Computed values

KSnO3 (space group P4mm) by DFT-PBEsol (remark: without LO-TO splitting) -> maximum zone-center phonon frequency (no LO-TO splitting) 628 cm-1
GeN2 (space group Pa-3), on the lattice of SiN2 by DFT-PBEsol (remark: without LO-TO splitting) -> maximum zone-center phonon frequency (no LO-TO splitting) 1167 cm-1
Pb2CdS3 (space group Immm) by mBEEF (remark: doubtful) -> electron effective mass 0.27 m₀
CaTiIr2 (space group P4/mmm) by DFT-PBEsol -> elastic constant C33 230.3 GPa, elastic constant C44 64.36 GPa, direction-averaged ωp 5.403 eV, unscreened plasma energy in the basal plane 5.176 eV, c-axis unscreened plasma energy 5.830 eV, ρ0λ averaged over transport directions 12.35 10⁻¹⁶ Ω m²
B3N2As (space group I-4m2), at 7.5 GPa by HSE12s -> calculated band gap 1.60 eV
Mg3GaC (space group Pm-3m) by DFT (r2SCAN) -> room-temperature resistivity 12.2 μΩ·cm
BaAl2PbO6 (space group R-3) by mTASK -> electron effective mass 0.74 m₀
MgIr3 (space group Imm2), at 3 GPa by DFT (LDA) -> electronic DOS in a window of about ±0.2 eV centered on the Fermi energy 0.467 states/eV per atom, Fermi velocity averaged over the Fermi surface 5.566 10⁵ m/s
Pt3Rh (space group Pm-3m), at 4 GPa by hybrid DFT (HSE06) -> calculated band gap 0.00 eV
KScO2 (space group R3m) by DFT-PBEsol -> cell volume per atom 13.6 A^3/atom
Au2CdI4 (space group I-42m) by B3LYP+SOC -> cell volume per atom 41.5 A^3/atom
KRbAuBr3Cl (space group Pm) by optB88-vdW -> electronic DOS in a window of about ±0.2 eV centered on the Fermi energy 0.394 states/eV per atom
SnSi4C5 (space group P3m1) by DFT-PBEsol -> elastic constant C13 61.40 GPa, elastic constant C33 494.2 GPa, elastic constant C44 121.8 GPa, Poisson's ratio (Voigt–Reuss–Hill average) 0.197, empirically predicted hardness HV 22.75 GPa, isotropic aggregate VP 9.695 km/s
BaNiZnCl6 (space group P312) by hybrid DFT (HSE06) -> elastic constant C44 16.45 GPa, maximum site-projected spin moment 1.710 Bohr magnetons, Poisson's ratio (Voigt–Reuss–Hill average) 0.333, isotropic aggregate VP 4.047 km/s, vt (polycrystal) 2.025 km/s, Debye temperature derived from elastic moduli 227.3 K
YInSe2 (space group R-3m) by hybrid DFT (HSE06) -> calculated smallest valence-to-conduction band gap at the same k-point 2.114 eV
InGa3Al3P7 (space group R3m) by DFT-PBEsol (remark: doubtful) -> direction-averaged optical dielectric constant 9.705, orientation-averaged phonon thermal conductivity at 300 K 27.46 W/(m·K), in-plane (⊥ c) lattice thermal conductivity at 300 K 33.47 W/(m·K), lattice thermal conductivity κL along c at 300 K 15.45 W/(m·K), lattice thermal conductivity (κxx + κyy + κzz)/3 at 300 K with one isotope per element 28.05 W/(m·K), long-wavelength index of refraction (isotropic average) 3.115
CsLi2ScBr6 (space group R-3) by DFT-PBEsol (remark: without LO-TO splitting) -> maximum zone-center phonon frequency (no LO-TO splitting) 315 cm-1
RbGaGeBrCl5 (space group P1) by DFT-PBEsol -> direction-averaged optical dielectric constant 3.294, long-wavelength index of refraction (isotropic average) 1.815
VMoO2 (space group R-3m) by AM05 (remark: without LO-TO splitting) -> maximum zone-center phonon frequency (no LO-TO splitting) 629 cm-1
BaCaAu2Ag2 (space group P-3m1) by DFT (r2SCAN) -> electronic DOS in a window of about ±0.2 eV centered on the Fermi energy 0.290 states/eV per atom
Sn2GeSi (space group P-4m2), at 4 GPa by SOGGA (remark: doubtful: the gap is so narrow that the bands may be crossed or inverted) -> calculated smallest valence-to-conduction band gap at the same k-point 0.287 eV
Ga3AlAs3N (space group Pmm2) by hybrid DFT (HSE06) -> electronic DOS in a window of about ±0.2 eV centered on the Fermi energy 0.016 states/eV per atom
Ti4Ni3 (space group P6/mmm) by PET-OMat-S (machine-learned potential) -> lowest optical phonon frequency at Γ (imaginary shown as negative) 142.0 cm-1
AlB3As4 (space group R3m), at 4 GPa by DFT (r2SCAN) -> lowest optical phonon frequency at Γ (imaginary shown as negative) 73.63 cm-1
BaAl2O4 (space group Ama2) by r2SCAN+D4 -> calculated smallest valence-to-conduction band gap at the same k-point 4.574 eV [observed: BaAl2O4 (P63): band gap = 5.8 eV (approximate)]
Mg2PdH4 (space group I4/mmm) by hybrid DFT (HSE06) -> E_form -0.26 eV atom⁻¹
InAlTe2 (space group C2/m) by DFT (r2SCAN) -> E_form -0.40 eV atom⁻¹
CaAgGa3 (space group I-4m2) by vdW-DF3-opt1 (remark: doubtful: it includes the strain energy of another functional's geometry) -> E_form -0.40 eV atom⁻¹
V4C2PS (space group P-6m2) by hybrid DFT (HSE06) (remark: doubtful: it includes the strain energy of another functional's geometry) -> E_form -0.83 eV atom⁻¹
Ga3Al3N5As (space group P3m1) by PET-MAD-S 1.6 (machine-learned potential) -> K0 158 GPa
Mo3In (space group Pm-3n) by r2SCAN+SOC -> cell volume per atom 16.5 A^3/atom
TiPtAu (space group I4mm) by hybrid DFT (HSE06) -> calculated band gap 0.00 eV